Computed values

formula & symmetry & case & method & remark & result \\
\hline
gas-phase dissociation VCpF → VF + Cp & - & - & CCSD(T)//ωB97X-D3(BJ) & not checked against measurements & D_0 4.86 eV \\
decomposition of N$_{2}$H$_{4}$* to NH$_{2}$NH* + H* over Ir(211) in the presence of coadsorbed cyclopentadienyl (Cp) at 1.6 nm⁻² & - & lateral cell area: 1.82 nm² & rev-vdW-DF2 & this method missed its lab check on clean surfaces' barriers; any barrier to entering the layer is left out & apparent activation barrier, referenced to the gas-phase reactant -1.05 eV \\
reaction Al(Me-amd)* → Al* + Me-amd* on Al/Cu-terminated θ-CuAl2(101) & - & Me-amd: N,N'-dimethylacetamidinate & optB88-vdW//rev-vdW-DF2 & this method puts whole depositions too far uphill & reaction energy relative to isolated adsorbed species, without coadsorbate interactions 0.16 eV \\
m-ZrO$_{2}$ & - & defect pair of a silicon-on-zirconium substitution and a titanium-on-zirconium substitution, charge state +1, total spin 1/2, approximate point group C1 & r²SCAN on HSE06 geometries & a lower, rearranged state exists & integrated spin density summed over all O sites 1.02 electrons; integrated spin density summed over all Si sites -0.01 electrons; integrated spin density summed over all Ti sites 0.00 electrons; integrated spin density summed over all Zr sites -0.02 electrons \\
β-Si$_{3}$N$_{4}$ & - & defect pair of a boron-on-silicon substitution and a titanium-on-silicon substitution, charge -1, atom: B with 4 N at 1.56 to 1.67 Å, part of the defect & HSE06 ΔSCF on r²SCAN geometries & such values missed their lab check, which had only other elements & ΔE$_{B}$(B 1s) relative to B_Si (q = -1) -0.01 eV \\
InP & F-43m, No. 216 & In-site Ni in the core of the 90° In-core Shockley partial, Burgers vector 1/6⟨112⟩, line along ⟨110⟩, glide plane (111), core structure: glide set, with the double-period reconstruction, one defect per 16.7 Å of line & DFT (r2SCAN) & not checked against measurements & Fermi level above the bulk VBM at which the defect in the bulk changes between charge states 0 and -1 0.40 eV \\
near-interface Si vacancy in Si$_{3}$N$_{4}$/Si(001) & - & depth 9.3 Å in Si (interface 1), site coordinated by 4 Si & hybrid DFT (HSE06) & one site in one model; a nearby site is lower; a lower state of another sort isn't counted; the defect moves or rebonds away from this site; the carrier is trapped on other atoms nearby; this method missed its lab check & effective correlation energy U_eff at charge state -1 0.42 eV \\
a-GaZnO (Ga:Zn = 5:1) & - & O vacancy holding one H (charge 0; as H on metal; the missing O was bonded to 3 Ga; nearest metals Ga at 2.0 Å, Ga at 2.0 Å, Ga at 2.1 Å, Ga at 3.2 Å and Ga at 3.4 Å) & hybrid DFT (HSE06) & not checked against measurements; a learned potential made the glass; it may ionize in a larger cell & relative energy referenced to the average of the two adjacent charge states (if positive, not stable at any Fermi level) 0.83 eV \\